Simulation summary

Formula, Theory, log₁₀ of the hole density in cm⁻³, Thermodynamic supersaturation [eV]
10^17.5 cm⁻³ Al-doped 4H-SiC from growth at 1500 °C and anion share 1, HSE06 defect energies in mass action, 16.71, -1.19